Computed values

1. Ca1 N30 Pm30 S1 (No. 148): r2SCAN (remark: 4f moments left out) total magnetic moment per atom 0.00 μ_B/atom
2. BaRe2C2 (I4/mmm): r2SCAN total magnetic moment per atom 0.00 μ_B/atom
3. CaHgSn2N2 (P-3m1): r2SCAN+rVV10 total magnetic moment per atom 0.00 μ_B/atom
4. B2 Gd1 K3 O6 (No. 62): r2SCAN (remark: the magnetic order is undecided) total magnetic moment per atom 0.00 μ_B/atom